Calculated properties

When the hexagonal MoTe2(0001)/tetragonal CuBSe2(110) interface is calculated with r2SCAN+rVV10, the work of separation is 0.262 J/m², the shortest distance across is 3.52 Å and the interface dipole is 0.0564 eV. When the rhombohedral RbNdO2(10-14)/tetragonal CuInS2(110) interface is calculated with r2SCAN+rVV10, the work of separation is 0.709 J/m², the shortest distance across is 2.05 Å and the interface dipole is -1.81 eV. We ran r2SCAN+rVV10 on the trigonal Sb2Te(0001)/hexagonal TaB2(0001) interface, lattice match 3 and found that its work of separation is 2.15 J/m², its shortest distance across is 2.67 Å and its contact potential is -0.858 eV. We ran r2SCAN+rVV10 on RuAl(110) on top of scheelite-structured LiYF4(112) (remark: this method failed a lab check: a work of adhesion's change between two substrates) and found that its work of separation is 0.510 J/m², its work of adhesion (at most twice the metal's surface energy) is 0.506 J/m² and its contact angle is 144 degrees. We ran r2SCAN+rVV10 on Ag(111) on SrHfO3(001) (orthorhombic perovskite structure) (remark: this method failed a lab check: a work of adhesion's change between two substrates) and found that its work of separation is 0.840 J/m², its work of adhesion (at most twice the metal's surface energy) is 0.841 J/m² and its contact angle is 109 degrees. When Fd-3m ScNi2(111) on Fm-3m Fe3Al(111) is calculated with r2SCAN+rVV10, the work of separation is 3.80 J/m², the shortest distance across is 2.17 Å and the contact potential is 1.06 eV. We ran r2SCAN+rVV10 on the tetragonal MnO2(110)/tetragonal ZnCN2(110) interface and found that its work of separation is 1.33 J/m², its shortest distance across is 1.92 Å and its interface dipole is 0.629 eV. We ran r2SCAN+rVV10 on the cubic Al(111)/cubic Rb2Se(111) interface (remark: this method failed a lab check: work of separation) and found that its work of separation is 0.317 J/m². When Ni(111) on BeAl2O4(100) (olivine structure) is calculated with r2SCAN+rVV10 (remark: this method failed a lab check: a work of adhesion's change between two substrates), the work of separation is 1.83 J/m², the work of adhesion (at most twice the metal's surface energy) is 1.83 J/m² and the contact angle is 105 degrees. We ran r2SCAN+rVV10 on the orthorhombic PdSi(011)/hexagonal CaTa4O11(11-22) interface (remark: this method failed a lab check: work of separation) and found that its work of separation is 1.21 J/m². We ran r2SCAN+rVV10 on Pm-3m YMg(100) on I-42m Cu2CdGeTe4(001) (remark: this method failed a lab check: work of separation) and found that its work of separation is 2.89 J/m². When the cubic KBr(100)/hexagonal CdS(10-10) interface is calculated with r2SCAN+rVV10, the work of separation is 0.313 J/m², the shortest distance across is 2.85 Å and the interface dipole is -1.53 eV. When the trigonal CaMg2Bi2(0001)/cubic Ge(100) interface, lattice match 2 is calculated with r2SCAN+rVV10, the work of separation is 1.00 J/m², the shortest distance across is 2.61 Å and the interface dipole is -1.14 eV. We ran r2SCAN+rVV10 on the hexagonal FeSn(0001)/cubic Al(111) interface and found that its work of separation is 2.75 J/m², its shortest distance across is 2.41 Å and its contact potential is 0.588 eV. When Ru(0001) on top of fluorite-structured ThO2(111) is calculated with r2SCAN+rVV10 (remark: this method failed a lab check: a work of adhesion's change between two substrates), the work of separation is 1.30 J/m², the work of adhesion (at most twice the metal's surface energy) is 1.30 J/m² and the contact angle is 127 degrees. We ran r2SCAN+rVV10 on P21/m ZrTe3(001) on P63/m Nb3Se4(10-10) and found that its work of separation is 0.928 J/m², its shortest distance across is 2.77 Å and its contact potential is 1.50 eV. We ran r2SCAN+rVV10 on the cubic LaN(100)/tetragonal BaTiO3(100) interface and found that its work of separation is 1.82 J/m² and its shortest distance across is 1.97 Å. When R-3 ZnSnF6(01-12) on Pnma YScO3(110) is calculated with r2SCAN+rVV10, the work of separation is 1.56 J/m², the shortest distance across is 1.93 Å and the interface dipole is 2.90 eV. We ran r2SCAN+rVV10 on P42/nmc HfO2(100) on Immm RbO(001) and found that its work of separation is 0.236 J/m², its shortest distance across is 2.92 Å and its interface dipole is 0.450 eV. When the hexagonal Mg(0001)/cubic BaZrO3(100) interface is calculated with r2SCAN+rVV10 (remark: this method failed a lab check: work of separation), the work of separation is 0.753 J/m². When the TiO2(100) (P4_2/mnm)/rhombohedral LiTaO3(11-20) interface is calculated with r2SCAN+rVV10, the work of separation is 2.58 J/m², the shortest distance across is 1.86 Å and the interface dipole is 0.334 eV. When the trigonal TiTe2(0001)/rhombohedral Bi2Te2Se(0001) interface is calculated with r2SCAN+rVV10 (remark: this method failed a lab check: work of separation), the work of separation is 0.257 J/m². We ran r2SCAN+rVV10 on the hexagonal Ti2AlN(0001)/cubic ZnRh2O4(111) interface (remark: this method failed a lab check: work of separation) and found that its work of separation is 3.94 J/m². We ran r2SCAN+rVV10 on the orthorhombic Pd3B(001)/tetragonal RuO2(100) interface and found that its work of separation is 2.24 J/m², its shortest distance across is 1.32 Å and its contact potential is -0.808 eV.